DFT results

an adlayer of CO on Mo(110), 1.12 nm² cell by r²SCAN+rVV10//rev-vdW-DF2 → mean adsorption energy per adsorbate (negative if bound) (0.9 per nm²) -2.19 eV, mean adsorption energy per adsorbate (negative if bound) (3.6 per nm²) -2.29 eV, mean adsorption energy per adsorbate (negative if bound) (5.3 per nm²) -2.16 eV, mean adsorption energy per adsorbate (negative if bound) (7.1 per nm²) -2.06 eV, mean adsorption energy per adsorbate (negative if bound) (8.9 per nm²) -1.99 eV, mean adsorption energy per adsorbate (negative if bound) (10.7 per nm²) -1.95 eV
CH3 overlayer on δ-Ni2Si(100) with Ni termination (Miller indices for b < a < c), 1.05 nm² cell by r²SCAN+rVV10//rev-vdW-DF2 (remark: not checked against measurements; the surface itself rearranges) → mean adsorption energy per adsorbate (negative if bound) (11.5 per nm²) -1.40 eV
adlayer of tmeda on Ni/Si-terminated NiSi(111), 1.54 nm² cell, tmeda: tetramethylethylenediamine by RPBE//rev-vdW-DF2 (remark: not checked against measurements) → mean adsorption energy per adsorbate (negative if bound) (0.6 per nm²) 0.02 eV, mean adsorption energy per adsorbate (negative if bound) (1.3 per nm²) 0.30 eV, mean adsorption energy per adsorbate (negative if bound) (1.9 per nm²) 0.19 eV, mean adsorption energy per adsorbate (negative if bound) (2.6 per nm²) 0.18 eV
Pt(111) slab with a NH3 adsorbate layer, 1.29 nm² cell by r²SCAN+rVV10//rev-vdW-DF2 (remark: at best metastable in rev-vdW-DF2) → mean adsorption energy per adsorbate (negative if bound) (6.2 per nm²) -0.69 eV